Q: What does sX-LDA give for Hf2MoAg (space group #225)?
A: The calculated bandgap is 0.00 eV.

Task: estimate the rigid-ion Morse (force field) result for SrZn3O4 (space group #221).
Answer: speed of sound (longitudinal, polycrystalline) 5.821 km s⁻¹, speed of sound (shear waves, polycrystal) 3.358 km s⁻¹ and θD from the mean sound velocity 488.5 K

Q: What does r²SCAN give for IrSi2 (space group #58)?
A: The DOS near EF (about ±0.4 eV) is 0.315 states/eV per atom and the highest phonon frequency at q = 0 for the cell used in the calculation is 470.5 cm⁻¹.

Q: What does r2SCAN-L give for Pd9AlIn2 (space group #71)?
A: The DOS near EF (about ±0.4 eV) is 0.492 states/eV per atom and the E_mix (ref. Pd3In and Pd3Al, both I4/mmm) is -0.051 meV atom⁻¹.